First-principles data

Task: estimate the HSE12s result for triclinic hafnium titanium telluride Hf$_{2}$TiTe$_{9}$ (space group P$\bar{1}$) (remark: doubtful: it includes the strain energy of another functional's geometry).
Answer: ΔH$_{mix}$ relative to HfTe$_{3}$ (P21/m) and TiTe$_{3}$ (P21/m) 5.878 meV atom⁻¹